Simulation summary

| formula | space group | case | method | remark | result |
|---|---|---|---|---|---|
| GaSb | F-43m, no. 216 | in uniaxial strain normal to (110), lateral lattice held | DFT (r2SCAN) | not checked against measurements | theoretical strength σ_th without Poisson contraction (uniaxial strain, first Cauchy stress peak) 11.0 GPa; engineering tensile strain at peak stress 24 %; ideal strength normalized by the longitudinal modulus 0.105 |
| Al3Nb | I4/mmm, no. 139 | D022 structure, in uniaxial strain normal to (100), lateral lattice held | RPBE | not checked against measurements; in r2SCAN an instability sets in before the peak | theoretical strength σ_th without Poisson contraction (uniaxial strain, first Cauchy stress peak) 27.0 GPa; engineering tensile strain at peak stress 24 % |